Calculations on P–O scission by H3PO4(aq) in PO(OH)2-OSi(OH)3 (PSG cluster model) (3 further explicit waters, etchant at 1 mol/L, an alternative to the lowest path found, dissociative path) with ωB97M-V/C-PCM//B3LYP-D4 (remark: this method missed its lab check; rough, as a constrained structure stands in for a saddle) yield a Gibbs energy barrier at 25 °C (largest rise from the reactants or any minimum reached first) of 166.7 kJ/mol.
Calculations on the (O(N)–V(N)) defect complex in aluminum nitride (AlN) (charge -1, spin 1/2, about Cs symmetry, nucleus: Al with 4 N at 1.86 to 1.90 Å, 5.2 Å from the atom with the most spin, mean of 2 alike) with DD-PBE0 on HSE06 geometries yield a net spin on the atom (in its Voronoi cell) of 0.009 electrons.
Calculations on monoclinic (P21/c) Hf0.5Zr0.5O2 with Er on 6.25% of the cation sites and compensating vacancies on 1.56% of the O sites (stress-free, one quasi-random Hf15Zr15Er2O63 cell) with HSE06 on r2SCAN+rVV10 geometries (remark: not checked against measurements; 4f levels left out) yield a calculated band gap (counting any defect levels) of 5.22 eV.
Calculations on the gas-phase dissociation Al(SH)⁺ → Al + SH⁺ with ωB97M-V//ωB97X-D3(BJ) (remark: not checked against measurements) yield a dissociation energy at 0 K of 5.80 eV.
Calculations on polar orthorhombic (Pca21) HfO2 with Gd on 12.5% of the cation sites and compensating vacancies on 3.12% of the O sites (stress-free, one quasi-random Hf28Gd4O62 cell, single domain, axis 1 the long one and 3 along the polarization as counted from fluorite) with LDA (remark: not checked against measurements) yield a piezoelectric constant d33 of -1.9 pm/V, a piezoelectric constant d31 of 2.8 pm/V, a piezoelectric constant d32 of -3.0 pm/V, a piezoelectric constant d15 of 5.4 pm/V, a piezoelectric constant d24 of 10.4 pm/V and a piezoelectric constant d33,f of a clamped film (along c) of -2.09 pm/V.
Calculations on adsorbed AlCl3 on alpha-quartz SiO2(0001), 9.7 geminal SiOH/nm² (coverage 0.70 per nm², intact) with HSE06-D3//r2SCAN+rVV10 (remark: the same calculation in r2SCAN+rVV10 missed its lab check; counts from the monomer, though the vapour can be largely dimers) yield an adsorption energy (negative if bound) of -1.68 eV.
Calculations on CH3C(O)O adsorbed on Ir(111) with rev-vdW-DF2 yield a net Bader charge on the adsorbate of -0.46 e, a work function change on adsorption (one adsorbate per 1.03 nm²) of -0.80 eV and a highest harmonic wavenumber of the adsorbate of 3075 cm-1.
With transition-state theory on HSE06-D3(BJ)//r2SCAN+rVV10, we obtain for the reaction O-H* + MoO2Cl2 → O-MoO2Cl* + HCl at a full inhibitor layer of 3-hexyne (bound by hexyne + H* → C6H11*; 2.7 per nm²), less one molecule per cell, on amorphous TiO2 with 4.1 OH per nm² (1.46 nm² cell, gas at 10 Pa) (remark: not checked against measurements; one patch of a glass that a learned potential made; the separated products may be too high; with estimated vibrations) a Arrhenius activation energy of desorption of the gaseous product (400 °C) of 0.38 eV and a log10 of the rate constant of desorption of the gaseous product in s⁻¹ (400 °C) of 12.2.
Calculations on one triplet O2 molecule in PSG with a 1:8 P:Si atomic ratio (modeled as Si32P4O74) (at one cell's lowest site, centred 3.09 Å from the nearest atom of the undisturbed glass, closest contact O to O 3.09 Å) with r2SCAN+rVV10 (remark: not checked against measurements; the glass is a bond-switching model; the search can miss sites where the gas takes an electron or reacts) yield a solution energy (from the free gas, negative if bound) of -0.31 eV and a zero-point correction to the solution energy of 0.02 eV.
Calculations on interstitial H near the interface of amorphous HfO2 on amorphous InGaZn4O7 (4.7 Å into the amorphous HfO2 from interface 1, bonded to 1 O at charge +1, bonded to 3 Hf at charge -1) with HISS (remark: one site in one model; a metastable level in HSE06; the same calculation in HSE06 missed its lab check) yield a transition level above valence band of amorphous InGaZn4O7 (0/-1) of 1.70 eV.
Calculations on layered hexagonal (held flat) ZnO with Mg on 16.7% of the cation sites (clamped to the wurtzite phase's (0001) plane at +3% biaxial strain, one quasi-random Zn40Mg8O48 cell) with r2SCAN+rVV10 yield an effective coordination number of Zn of 3.8, a mean bond length of Zn of 1.961 Å, an effective coordination number of Mg of 4.3, a mean bond length of Mg of 1.981 Å, an effective coordination number of O of 3.9 and a mean bond length of O of 1.965 Å.
With rev-vdW-DF2//r2SCAN+rVV10, we obtain for the reaction HfH4* → Hf vacancy + HfH4(g) at a top Hf atom (originally bonded to 5 F and 1 O) on non-crystalline HfO2 with 6.7 F atoms per square nanometre (1.19 nm² cell) (remark: not checked against measurements; one patch of a glass that a learned potential made; the surface is metastable, as it has a lower form) a desorption energy of the etch product of 4.77 eV.
Calculations on the Si vacancy on Mo/Si-terminated A15 Mo3Si(100) (ideal cut, lowest-energy termination) with RPBE (remark: not checked against measurements) yield an effective formation energy (against the bulk, stoichiometric crystal at 300 °C) of 2.74 eV.
Calculations on a C atom (in C8H10O2Ru; bonded to O and Ru, and to Rh of the surface; one of 2 alike) of the adsorbed product of the step Ru(dmbd)(CO)3 → Ru(dmbd)(CO)2* + CO* (dmbd = 2,3-dimethylbutadiene) on clean Rh(111) surface (coverage 1.01 per nm²) with RPBE ΔSCF on r2SCAN+rVV10 geometries (remark: not checked against measurements; the product may have lower forms) yield a core-level C 1s binding-energy shift (relative to C bonded to O and Ru in gaseous Ru(dmbd)(CO)3, after adding the adsorbate-free surface's work function) of -2.28 eV.
With ωB97M-V//ωB97X-D3(BJ), we obtain for gaseous MoOFCl (name: chlorofluorooxomolybdenum) a change in the cation's energy on relaxing from the neutral's geometry of -0.40 eV and a change in the anion's energy on relaxing from the neutral's geometry of -0.10 eV.
With r2SCAN+rVV10//rev-vdW-DF2, we obtain for MoF6 adsorbed on Si-terminated Mo5Si3(110) (remark: the same calculation in rev-vdW-DF2 missed its lab check on binding energies) a harmonic free energy of adsorption at 10 Pa (200 °C) of -1.11 eV, a harmonic free energy of adsorption at 10 Pa (300 °C) of -0.88 eV and a harmonic free energy of adsorption at 10 Pa (400 °C) of -0.66 eV.